Simulation summary

According to HSE06+D3, C4H12Br4CuN2 (space group C2/c) (at 9 GPa) has a net magnetic moment μ of 0.04 μB per atom. According to PBEsol, ReZrSe4 (space group Cmmm, #65) has a net magnetic moment μ of 0.15 μB per atom. At the N12 level, BaVO2H (space group P4/mmm) shows a net magnetic moment μ of 0.00 μB per atom. At the HLE16 level, Sr2CoN2O8 (space group C2/m, #12) (at 4 GPa) shows a net magnetic moment μ of 0.23 μB per atom.